compound & system & functional & remark & log10 of the backward rate constant in site⁻¹ s⁻¹ at 300 °C and unit coverages \\
\hline
O₂_ads → 2 O_ads on Rh(211) (CH₂CHCH₂ precoverage = 2.8 nm⁻²) & 1.07 nm² cell & harmonic transition-state theory on rev-vdW-DF2 & this method missed its lab check on clean surfaces' barriers; the layer rearranges into a higher form than its reference, and a lower one may exist & -7.1 \\
*CH₃OH → *CH₂OH + *H on CH₃*-precovered Ru(0001), 5.9 CH₃* nm⁻² & 1.02 nm² cell & harmonic transition-state theory on RPBE//rev-vdW-DF2 & - & 4.9 \\
reaction Ir(C2H4)(Cp)* → Ir(C2H4)* + (Cp)* on Ir(111) & - & harmonic transition-state theory on RPBE//rev-vdW-DF2 & - & 5.0 \\
elementary step BHBr₂* + * → BBr₂* + H* on Mo(111) & - & harmonic transition-state theory on optB88-vdW//rev-vdW-DF2 & the same calculation in rev-vdW-DF2 missed its lab check on barriers; only an estimate, as no saddle converged; further bonds break past the saddle & 9.9 \\